MnCaCl6 [No. 5], freestanding sheet, 2 layers / rVV10 / electron affinity: 6.37 eV